Computed values

1. α-cristobalite SiO2(101) with 4.9 single silanols per nm², band of the Si-O stretch of OH bonded to Hf and Si (one mode per cell) at the reacting site after the step O-HfCl2(OH)* + H2O → O-HfCl(OH)2* + HCl (earlier: HfCl4 binds at O-H and loses Cl as HCl, then H2O replaces the grafted group's Cl with OH, releasing HCl), 1.6 nm² cell: GGA-PBEsol (remark: not checked against measurements; the product may have lower forms) infrared intensity I$_⊥$ (per cell, field perpendicular to the surface plane) 28 km/mol